r2SCAN predicts that a Ga atom (bonded to 4 O; 3.38 Å from the defect) at an O vacancy holding one H (charge -1; as H on metal; the missing O was bonded to 2 Ga and 1 Zn; nearest metals Ga at 1.5 Å, Ga at 1.7 Å, Zn at 2.1 Å, Zn at 3.2 Å and Zn at 3.4 Å) in amorphous 1:1:2 indium-gallium-zinc oxide (remark: such values missed their lab check; a learned potential made the glass; metals trap two of the electrons, and in HSE06 such forms are almost never as stable as charge +1) has a ⁷¹Ga quadrupole coupling C_Q (eQV_zz/h) of 7.2 MHz and a η (EFG) of 0.63.